Computed values

Calculations on a S dopant on an O site (SO) in melanothallite (Cu2OCl2) (1 in 6) with r2SCAN yield an energy of substitution of 1.25 eV.